| formula | space group | theory | remark | result | expt. |
|---|---|---|---|---|---|
| GaHfAs2F | P-6m2 | GGA-PBEsol | - | density 6.852 g/cm³; mean distance to the nearest neighbour 2.397 Å; lattice constant a 3.861 Å; lattice constant c 7.829 Å; mean distance from the As site to its first shell of neighbours 2.423 Å | - |
| HfMn6Ga6 | P6/mmm | GGA-PBEsol | - | density 8.816 g/cm³; mean distance to the nearest neighbour 2.522 Å; lattice constant a 4.942 Å; lattice constant c 8.251 Å; mean distance from the Ga site to its first shell of neighbours 2.693 Å | - |
| AlBSb2 | P-6m2 | PBE+D3(BJ) | - | density 5.278 g/cm³; mean distance to the nearest neighbour 2.314 Å; lattice constant a 3.759 Å; lattice constant c 28.93 Å; mean distance from the Sb site to its 3 nearest neighbours 2.467 Å | - |
| body-centered cubic Ag | - | GGA-PBE | - | density 9.990 g/cm³; mean distance to the nearest neighbour 2.856 Å; lattice constant a 3.298 Å; mean distance from the Ag site to its 8 nearest neighbours 2.856 Å | Ag (cubic close-packed, Fm-3m): density = 10.5 g/cm³ |
| simple cubic Bi | - | GGA-PBE | - | density 9.859 g/cm³; mean distance to the nearest neighbour 3.277 Å; lattice constant a 3.277 Å; mean distance from the Bi site to its 6 nearest neighbours 3.277 Å | Bi (native bismuth, R-3m): density = 9.8 g/cm³ |
| CaC6 | Pm-3m | r²SCAN | - | density 2.962 g/cm³; mean distance to the nearest neighbour 1.531 Å; lattice constant a 3.976 Å; mean distance from the C site to its 5 nearest neighbours 1.772 Å | - |
| Cs2CuCl4 | I4/mmm | GGA-PBEsol | - | density 3.873 g/cm³; mean distance to the nearest neighbour 2.683 Å; lattice constant a 4.979 Å; mean distance from the Cu site to its 6 nearest neighbours 2.437 Å | - |
| Sc2O3 | R-3 | r²SCAN | - | density 3.724 g/cm³; mean distance to the nearest neighbour 2.058 Å; lattice constant a 5.385 Å; lattice constant c 14.69 Å; shortest distance from Sc to another atom 2.043 Å | Sc2O3 (Ia-3): density = 3.86 g/cm³ (calculated theoretical (pore-free) density) |
| AlCu | R-3m | GGA-PBEsol | - | density 5.643 g/cm³; mean distance to the nearest neighbour 2.582 Å; lattice constant a 2.748 Å; lattice constant c 12.22 Å; mean distance from the Al site to its 12 nearest neighbours 2.665 Å | AlCu (body-centered orthorhombic): density = 5.13 g/cm³ |
| ThBiSe | P4/nmm | GGA-PBEsol | - | density 10.60 g/cm³; mean distance to the nearest neighbour 2.992 Å; lattice constant a 4.323 Å; lattice constant c 8.716 Å; mean distance from the Bi site to its 8 nearest neighbours 3.218 Å | - |
| CuSn2 | I4/mmm | GGA-PBEsol | - | density 7.978 g/cm³; mean distance to the nearest neighbour 2.837 Å; lattice constant a 3.156 Å; lattice constant c 12.57 Å; mean distance from the Cu site to its 12 nearest neighbours 2.944 Å | - |
| HMnSe2 | Cmcm | GGA-PBEsol | - | density 5.204 g/cm³; mean distance to the nearest neighbour 2.101 Å; lattice constant a 3.543 Å; lattice constant b 15.05 Å; lattice constant c 5.121 Å; mean distance from the Mn site to its 6 nearest neighbours 2.488 Å | - |
| CsLiTa2O6 | Pmm2 | GGA-PBE | - | density 5.095 g/cm³; mean distance to the nearest neighbour 1.984 Å; lattice constant a 3.869 Å; lattice constant b 7.667 Å; lattice constant c 6.568 Å; mean distance from the Cs site to its 12 nearest neighbours 3.463 Å | - |
| BiMnO3 | R3 | GGA-PBE | not the ground state | density 8.246 g/cm³; mean distance to the nearest neighbour 2.034 Å; lattice constant a 5.603 Å; lattice constant c 13.86 Å; mean distance from the Mn site to its 6 nearest neighbours 2.043 Å | BiMnO3 (perovskite): density = 8.43 g/cm³ (from unit-cell volume) |
| GeBiInTe4 | I-4m2 | GGA-PBEsol | - | density 6.954 g/cm³; mean distance to the nearest neighbour 2.973 Å; lattice constant a 6.065 Å; lattice constant c 11.78 Å; mean distance from the In site to its 6 nearest neighbours 3.017 Å | - |
| MgF2 | Imma | GGA-PBEsol | - | density 1.903 g/cm³; mean distance to the nearest neighbour 1.907 Å; lattice constant a 3.865 Å; lattice constant b 6.352 Å; lattice constant c 8.860 Å; shortest distance from Mg to another atom 1.868 Å | MgF2 (sellaite, P42/mnm): density = 3.18 g/cm³ |